Computed values

compound, space group, method, electron-phonon coupling constant λ, electrons' mean free path at 300 K [nm]
orthorhombic Au1 In2 Pd3, Amm2, DFT (r2SCAN), 0.285, 13.92
Sc4CSeS2, P2/m, DFT (r2SCAN), 0.327, 6.630